Calculations on the reaction Ni(EtCp)2* → Ni(EtCp)* + (EtCp)* on Ni/Si-terminated NiSi(111) precovered with 2.6 Si per nm² (simulation cell of 1.54 nm² in the surface plane) with rev-vdW-DF2 (remark: DFT didn't follow the whole path) yield a Ni-C separation at the saddle point for the dissociating bond of 2.07 angstrom, a ν_imag of the transition state (magnitude, slab frozen) of 111 cm^-1, a total net Bader charge of the adsorbed species in the TS geometry of -0.90 e and a zero-point vibrational energy correction to the forward reaction barrier of -0.10 eV.